Computed values

cubic TcO3 (space group Pm-3m) (temperature: 300) was studied in PET-MAD, anharmonic (SCPH), static frequency at 300 K, on a structure that the potential relaxed and DFT didn't, where its static frequency of the lowest optical mode at Γ at 300 K by SCPH in a learned potential equals 263 cm⁻¹.

Within PET-OMAD, anharmonic (SCPH), static frequency at 300 K, on a structure that the potential relaxed and DFT didn't, rhombohedral BaCl2 (space group R-3m) (temperature: 300) is found to have a static frequency of the lowest optical mode at Γ at 300 K by SCPH in a learned potential of 33 cm⁻¹.